Calculated properties

We ran r2SCAN on a Ti substitutional on Sn (TiSn) in stannite Cu2HgSnS4 (1 in every 4 substituted) and found that its substitutional energy is -2.64 eV.

When the strontium nickel phosphide SrNi2P2 in I4/mmm, No. 139 is calculated with MACE-MPA-0 (machine-learned potential), the Hill shear modulus is 26.82 GPa, the polycrystalline Young's modulus (Hill) is 68.80 GPa, the elastic constant C11 is 161.5 GPa, the elastic constant C12 is 24.90 GPa, the elastic constant C13 is 44.93 GPa and the elastic constant C33 is 40.22 GPa.